Relaxed structures from a DFT study of Sb on Si's site next to interstitial O in SiGe (F-43m); an ordered alloy

They can include metastable forms, forms that only their symmetry keeps from distorting, and reference structures, such as a clean host or a free molecule. Many lattices were held, and may come from another functional. Learned potentials proposed many of the starting structures, and made any amorphous part.

A supercell with the defect (108 Ge, 1 O, 1 Sb and 107 Si atoms, charge -1), relaxed in r2SCAN:
217
Lattice="-0.0001 0 -16.6403 16.6402 0 0.0001 0 -16.6402 0" pbc="T T T"
Ge 0.022 -11.113 -16.599
Ge 5.541 -11.098 -16.627
Ge 11.072 -11.078 -16.566
Ge 2.776 -8.323 -16.638
Ge 8.301 -8.291 -16.618
Ge 13.863 -8.334 -16.633
Ge 0 -5.551 -16.639
Ge 11.091 -5.532 -16.619
Ge 8.317 -2.775 -16.637
Ge 13.87 -2.773 -16.637
Ge 11.105 -0.032 -16.596
Si 1.379 -15.253 -15.255
Si 6.936 -15.255 -15.257
Si 12.51 -15.21 -15.3
Si 15.218 -12.52 -15.286
Si 4.159 -6.932 -15.253
Si 15.253 -6.939 -15.254
Si 1.384 -4.157 -15.254
Si 6.931 -4.16 -15.252
Si 4.156 -1.385 -15.253
Si 15.252 -1.375 -15.256
Si 4.154 -12.483 -15.245
Si 9.696 -12.491 -15.226
Si 1.4 -9.71 -15.24
Si 6.926 -9.7 -15.246
Si 12.483 -9.711 -15.221
Si 9.7 -6.922 -15.238
Si 12.484 -4.152 -15.242
Si 9.708 -1.409 -15.232
Ge 2.77 -16.638 -13.869
Ge 13.857 -16.619 -13.887
Ge 5.546 -13.872 -13.866
Ge 11.101 -13.884 -13.87
Ge 16.632 -13.86 -13.875
Ge 2.776 -11.097 -13.855
Ge 8.307 -11.098 -13.859
Ge 13.885 -11.107 -13.867
Ge 0.002 -8.324 -13.865
Ge 5.543 -8.321 -13.862
Ge 11.093 -8.316 -13.859
Ge 13.869 -5.55 -13.865
Ge 2.772 -5.544 -13.868
Ge 8.319 -5.538 -13.856
Ge 5.545 -2.771 -13.866
Ge 16.637 -2.769 -13.871
Ge 8.32 -0.004 -13.865
Ge 11.094 -2.782 -13.85
Si 4.157 -15.256 -12.479
Si 9.708 -15.257 -12.48
Si 15.253 -15.252 -12.49
Si 1.383 -12.487 -12.483
Si 6.925 -12.483 -12.474
Si 12.479 -12.483 -12.486
Si 4.161 -9.707 -12.48
Si 9.704 -9.71 -12.48
Si 15.257 -9.714 -12.48
Si 1.387 -6.932 -12.483
Si 6.932 -6.933 -12.479
Si 12.479 -6.932 -12.478
Si 4.16 -4.159 -12.48
Si 9.704 -4.158 -12.467
Si 15.254 -4.156 -12.485
Si 1.385 -1.386 -12.482
Si 6.931 -1.386 -12.478
Si 12.482 -1.373 -12.495
Ge -0.001 -16.637 -11.098
Ge 2.772 -13.866 -11.093
Ge 8.319 -13.871 -11.094
Ge 13.867 -13.87 -11.097
Ge 0.006 -11.096 -11.096
Ge 5.537 -11.098 -11.094
Ge 11.093 -11.1 -11.096
Ge 2.78 -8.318 -11.099
Ge 8.318 -8.324 -11.094
Ge 13.871 -8.322 -11.097
Ge 0.002 -5.544 -11.097
Ge 5.549 -5.544 -11.091
Ge 11.093 -5.548 -11.096
Ge 2.775 -2.771 -11.095
Ge 8.321 -2.767 -11.086
Ge 13.868 -2.758 -11.11
Ge 5.549 0.002 -11.09
Ge 11.093 -0.008 -11.098
Si 1.387 -15.255 -9.708
Si 6.934 -15.254 -9.701
Si 12.48 -15.265 -9.72
Si 4.161 -12.488 -9.705
Si 9.705 -12.484 -9.707
Si 15.261 -12.483 -9.714
Si 1.402 -9.71 -9.722
Si 6.922 -9.712 -9.718
Si 12.481 -9.71 -9.716
Si 4.163 -6.932 -9.707
Si 9.705 -6.931 -9.713
Si 15.256 -6.931 -9.715
Si 1.388 -4.159 -9.709
Si 6.933 -4.158 -9.705
Si 12.479 -4.143 -9.736
Si 4.161 -1.386 -9.707
Si 9.703 -1.377 -9.699
Si 15.255 -1.383 -9.711
Ge 13.872 -5.514 -8.356
Ge 2.777 -16.638 -8.319
Ge 8.33 -16.623 -8.303
Ge -0.001 -13.872 -8.319
Ge 5.554 -13.861 -8.314
Ge 11.08 -13.905 -8.334
Ge 2.778 -11.097 -8.325
Ge 8.282 -11.114 -8.336
Ge 13.875 -11.095 -8.331
Ge 0.028 -8.316 -8.346
Ge 5.546 -8.325 -8.321
Ge 11.095 -8.318 -8.335
Ge 8.318 -5.551 -8.32
Ge 2.778 -5.544 -8.321
Ge 0.002 -2.77 -8.323
Ge 5.55 -2.77 -8.318
Ge 11.092 -2.783 -8.335
Ge 13.866 -0.004 -8.322
Si 12.493 -12.519 -6.987
Si 9.667 -9.697 -6.991
Si 15.292 -9.706 -6.971
Si 12.474 -6.885 -6.984
Si 12.476 -1.406 -6.954
Si 4.168 -15.253 -6.935
Si 15.247 -15.254 -6.928
Si 9.669 -15.21 -6.887
Si 1.394 -12.484 -6.942
Si 6.965 -12.525 -6.9
Si 4.161 -9.715 -6.935
Si 1.396 -6.932 -6.936
Si 6.933 -6.94 -6.933
Si 4.164 -4.157 -6.935
Si 9.703 -4.16 -6.939
Si 15.257 -4.154 -6.938
Si 1.39 -1.384 -6.936
Si 6.934 -1.377 -6.934
Ge 10.987 -11.197 -5.706
Ge 13.997 -8.168 -5.677
Ge 0.014 -11.095 -5.554
Ge 5.55 -11.11 -5.563
Ge 0.039 -5.512 -5.553
Ge 11.079 -0.029 -5.589
Ge 5.568 -16.62 -5.537
Ge 2.778 -13.87 -5.547
Ge 13.852 -13.878 -5.531
Ge 2.779 -8.323 -5.549
Ge 8.314 -8.333 -5.541
Ge 5.546 -5.551 -5.548
Ge 11.094 -5.541 -5.548
Ge 2.791 -2.757 -5.548
Ge 8.317 -2.774 -5.549
Ge 13.87 -2.773 -5.55
Ge 0.002 -0.003 -5.545
Ge 8.45 -13.722 -5.413
Si 12.508 -15.366 -4.19
Si 1.4 -15.266 -4.16
Si 6.979 -15.21 -4.194
Si 4.167 -12.484 -4.16
Si 15.308 -12.519 -4.173
Si 1.397 -9.711 -4.161
Si 6.904 -9.713 -4.162
Sb 12.521 -9.692 -4.192
Si 4.158 -6.933 -4.159
Si 9.68 -6.907 -4.168
Si 15.306 -6.883 -4.157
Si 6.922 -4.154 -4.164
Si 12.481 -4.156 -4.161
Si 1.417 -4.142 -4.159
Si 4.175 -1.373 -4.163
Si 9.702 -1.391 -4.163
Si 15.272 -1.405 -4.157
Si 10 -12.303 -3.83
Ge 11.083 -14.155 -2.761
Ge 0.016 -13.906 -2.759
Ge 5.551 -13.885 -2.78
O 11.121 -11.432 -2.797
Ge 2.778 -11.101 -2.772
Ge 0.015 -8.319 -2.776
Ge 5.541 -8.317 -2.772
Ge 2.776 -5.55 -2.773
Ge 8.3 -5.533 -2.77
Ge 13.869 -5.542 -2.774
Ge 0.014 -2.782 -2.772
Ge 5.53 -2.784 -2.773
Ge 11.091 -2.774 -2.772
Ge 2.779 -0.009 -2.772
Ge 8.274 -0.033 -2.785
Ge 13.908 -0.029 -2.759
Ge 14.034 -11.202 -2.66
Ge 8.251 -11.078 -2.748
Ge 10.98 -8.226 -2.659
Si 12.148 -12.302 -1.678
Si 4.159 -15.257 -1.389
Si 15.204 -15.211 -1.352
Si 1.387 -12.484 -1.386
Si 6.906 -12.491 -1.377
Si 4.161 -9.711 -1.384
Si 1.391 -6.932 -1.386
Si 6.919 -6.925 -1.379
Si 12.487 -6.907 -1.359
Si 4.146 -4.16 -1.384
Si 9.704 -4.16 -1.385
Si 15.257 -4.16 -1.384
Si 1.377 -1.377 -1.383
Si 6.91 -1.41 -1.389
Si 12.481 -1.391 -1.384
Si 9.662 -15.373 -1.344
Si 9.65 -9.721 -1.326
Si 15.315 -9.698 -1.345
Ge 13.733 -13.723 -0.128
Ge 16.623 -16.621 -0.01
Ge 2.775 -13.871 0.002
Ge 8.327 -13.873 -0.006
Ge 5.538 -5.54 0.001
Ge 2.766 -2.768 -0.001
Ge 5.545 -0.004 0.001
